DFT-PBEsol predicts that Cd5Ag in P-6m2 (on the lattice of Au5Ag) has a calculated band gap of 0.00 eV. rVV10 predicts that Pb2Bi2STe4 in R3m (remark: without LO-TO splitting) has a highest zone-center phonon of 185 cm-1. DFT (r2SCAN) gives InPdPtSc in F-43m, No. 216 ((111) biaxial strain, ε = -3.6%) a volume of 16.8 Å³/atom. DFT (r2SCAN) gives ordered Cu5Sn0.5Ge0.5 in C2/m, No. 12 (P = 6 GPa) (remark: without LO-TO splitting) a highest zone-center phonon of 261 cm-1. DFT (r2SCAN) predicts that VWGeSi3 in Cm, No. 8 has a density of states within about 0.2 eV of the Fermi level of 0.314 states/eV per atom, a Drude plasma energy (mean over directions) of 3.763 eV and a resistivity times mean free path, ρλ (mean over directions) of 17.17 10⁻¹⁶ Ω m². hybrid DFT (HSE06) gives InRe in P6/mmm, No. 191 a formation energy of 0.35 eV/atom. DFT-PBEsol predicts that TlSe-type InGaSe2 in I4/mcm has a formation energy of -0.50 eV/atom. PET-OMat-S (machine-learned potential) predicts that BiCo4In4Sb3 in P-43m, No. 215 (-1% uniaxial strain parallel to [110]) (remark: without LO-TO splitting) has a highest zone-center phonon of 188 cm-1. DFT-PBEsol predicts that AlGaBSb3 in C2221, No. 20 has a bulk modulus of 65 GPa. PET-OMat-S (machine-learned potential) gives ordered Hf0.75Zr0.25 in P-6m2, No. 187 a volume of 22.6 Å³/atom. DFT-PBEsol gives Ru3Nb2Ca in P4/mmm, No. 123 a resistivity at 300 K of 27.0 μΩ cm. DFT (r2SCAN) gives LuYO3 in Pnma, No. 62 a calculated band gap of 4.97 eV.